| Crystal | Space group | System | Functional | Remark | Result |
|---|---|---|---|---|---|
| Ca5Ga2N4 | Cmce | - | r²SCAN | - | shear modulus 52 GPa; Young's modulus 126 GPa |
| CsMgAlF6 | Imma, No. 74 | - | r²SCAN+U, scaled to measurement | - | energy of Mn²⁺'s emission from r2SCAN+U 1.99 eV |
| Y4IrCu3 | Pmm2, No. 25 | neutral missing Y atom | r²SCAN | - | change of the net moment by a vacancy 0.00 μB |
| Rh3SnB | P4/mbm, No. 127 | - | r²SCAN, Reuss's bound at 300 K | - | Reuss bulk modulus at 300 K by r2SCAN 206.3 GPa |
| Bi2CoFeO6 | P4mm | - | r²SCAN | - | density 7.96 g/cm³; energy above competing phases 34 meV/atom; cohesive energy 4.46 eV/atom |
| YPd2O4 | I41/a | - | r²SCAN | - | shear modulus 66 GPa; Young's modulus 177 GPa |
| Cu2ZnSnSe2S2 | Fmm2, No. 42 | interstitial Co atom | r²SCAN, against HSE06's band edges | - | defect's donor level, below the conduction-band bottom 0.08 eV; defect's deepest level, from the nearer band edge 0.08 eV |
| Rh3Zn2Ga | Cmmm, No. 65 | - | r²SCAN | - | bulk modulus 203 GPa |
| NaLa(CO3)2 | Pmc21 | - | r²SCAN+rVV10 | - | energy of formation -2.36 eV/atom |
| PrNiGe3 | Cmmm, No. 65 | (131) slab | r²SCAN | on (131), C next to Ni and Pr, H to Ge, Ni and Pr | energy of CH4's fragments side by side in r2SCAN 0.52 eV |
| RbLaSe4 | P4/nbm, No. 125 | - | r²SCAN+rVV10 | - | volume 29.9 Å³/atom |
| ScAlF6 | Fm-3m | - | r²SCAN | - | theoretical band gap 7.34 eV |
| Heusler Fe2VAl | - | - | PBEsol | - | density 7.02 g/cm³; energy above competing phases -104 meV/atom; states at Fermi level 0.07 per eV per atom |
| Sb2Te3 | R-3m, No. 166 | - | the study of doping limits (r²SCAN+rVV10, against HSE06's band edges) | - | n-type doping limit below the conduction-band bottom 0.207 eV; p-type doping limit above the valence-band top -0.54 eV |
| Ti5Ge4 | Pnma, No. 62 | interstitial C atom | r²SCAN | - | binding energy of one added C atom -1.32 eV; volume that one added C atom takes up 5.4 Å³; change of the cell's net moment with one C atom added 0.00 μB |
| ZnGa2S4 | P-42m | - | HSE06 | - | theoretical least direct gap 3.24 eV; theoretical band gap with spin-orbit coupling 3.21 eV |
| Zr3N | R-3c, No. 167 | (11-23) slab | the study of adsorption in HSE06+D4 (starting from r²SCAN's structures) | - | adsorption energy of H by HSE06+D4 -1.68 eV; adsorption energy of Cl by HSE06+D4 -3.58 eV; adsorption energy of H less that of Cl by HSE06+D4 1.90 eV |
| BiAsTeSe2 | R3m | - | the study of doping limits (r²SCAN+rVV10, against HSE06's band edges) | - | n-type doping limit below the conduction-band bottom 0.11 eV; p-type doping limit above the valence-band top -0.07 eV |
| Sc5PSe4 | I4/m, No. 87 | - | r²SCAN+rVV10 | - | net moment 0.00 μB/atom |
| K2Cu2Te5 | Cmcm | (111) surface | r²SCAN | - | work function 4.62 eV |
| AlSnO(BO3) | Pnma, No. 62 | - | derived from a search for surface states (r²SCAN) | may differ on a face or cut of like energy | share of the crystal's semilocal gap that the face keeps 100 % |
| Nb7Ga24Sb | P4/mmm, No. 123 | - | r²SCAN | - | shear modulus 71 GPa; Young's modulus 179 GPa |
| orthorhombic GeS | Pnma, No. 62 | vanadium substituting for Ge | the study of a defect in HSE06 (with r²SCAN+rVV10's lattice and size correction) | - | defect's acceptor level by HSE06, above the valence-band top 1.65 eV; defect's deepest level by HSE06, from the nearer band edge 0.04 eV |
| anhydrite II (CaSO4) | - | - | r²SCAN0 | - | net moment 0.00 μB/atom |
| Zr4BN3 | Pm-3m, No. 221 | - | r²SCAN, for its lowest face | - | surface energy 1.56 J/m²; work function 2.88 eV |
| FeNi12Sn3 | P4/mmm, No. 123 | - | r²SCAN | - | energy of formation -0.12 eV/atom |
| MnNi5 | Cmmm | (131) surface | r²SCAN | - | adsorption energy of whole H2 in r2SCAN -0.33 eV |
| Al2S3 | R-3m | - | r²SCAN+D4 | - | exfoliation energy 14.8 meV/Å²; exfoliation energy without the dispersion term 2.46 meV/Å² |
| MnIrO4 | Cmmm, No. 65 | - | r²SCAN+rVV10 | - | theoretical band gap 0.00 eV |
| LaWN3 | R3c | - | r²SCAN | - | volume 13.0 Å³/atom |
| LaMn3Rh4O12 | Im-3, No. 204 | - | HSE06 | - | largest atomic moment 3.32 μB; magnetisation 0.00 T; lead of parallel spins over the best other order -10 meV per magnetic atom |
| Ga4Al2O9 | C2/m | - | HSE06 | - | theoretical least direct gap 4.83 eV |